First-principles data

NbWMo2Se8 (Pmm2) by r2SCAN+D3(BJ) (remark: without LO-TO splitting) → maximum zone-center phonon frequency (no LO-TO splitting) 334 cm⁻¹
GaBNAs (P-6m2), (0001) in-plane biaxial strain of -1% by HSE06+D3 → calculated band gap 0.54 eV
Zr2InAl (P4/mmm) by DFT (PBEsol) → compression modulus 107 GPa
Al4Cr (Im-3m) by GAM → atomic volume 17.7 A^3/atom